Calculated properties

1. intermetallic Hf₂Au, (110) film, approximately 9 Å thick, with Cu on the outermost Au sites: DFT (r2SCAN) work function 3.78 eV
2. rhombohedral Pb₂SeTe (space group R3̄m), (112̄0) face, 6.7-Å-thick slab: DFT-PBEsol work function 4.40 eV
3. ZrGa2-type TiAl₂, (0 1 0) face, 6.0-Å-thick slab: DFT-PBEsol work function 4.29 eV
4. TiGeSi (space group C2/c), (001) surface, 10.8 Å film: revPBE work function 3.59 eV